Simulation summary

Compound & Space group & Case & Functional & Remark & a$_{iso}$(³⁵Cl) [MHz] & Axial part b of the chlorine-35 hyperfine interaction (where A∥ = a + 2b) [MHz] \\
\hline
alpha-Al$_{2}$O$_{3}$ & R-3c, no. 167 & calcium-chlorine pair (CaAl–ClO), charge +1, spin 1/2, about C1 symmetry, nucleus: Cl with 3 Al at 2.13 to 2.24 Å and 1 Ca at 2.51 Å, part of the defect, 6.03 Å from the atom with the most spin & PBEsol on HSE06 geometries & the isotropic part lacks core polarization; in a test radical the isotropic part was over 25% off the all-electron value & 0.62 & 1.36 \\
beta-Ga$_{2}$O$_{3}$ & - & beryllium-chlorine pair (BeGa–ClO), charge +1, spin 1/2, on the Ga site with 4 O at a mean 1.84 Å and the O site with 3 Ga at a mean 1.91 Å, about C1 symmetry, nucleus: Cl with 1 Be at 2.15 Å and 2 Ga at 2.36 to 2.40 Å, part of the defect, 2.89 Å from the atom with the most spin & hybrid DFT (HSE06) & the isotropic part lacks core polarization; in a test radical the isotropic part was over 25% off the all-electron value & 3.36 & 4.83 \\
m-ZrO$_{2}$ & - & chlorine-magnesium pair (ClO–MgZr), charge 0, spin 1/2, on the O site with 3 Zr at a mean 2.09 Å, about C1 symmetry, nucleus: Cl with 1 Mg at 2.34 Å, 3 Zr at 2.49 to 3.26 Å and 1 O at 2.50 Å, part of the defect, 2.5 Å from the atom with the most spin & hybrid DFT (HSE06) & this charge is never the stable one; the isotropic part lacks core polarization; in a test radical the isotropic part was over 25% off the all-electron value & 49.1 & 20.4 \\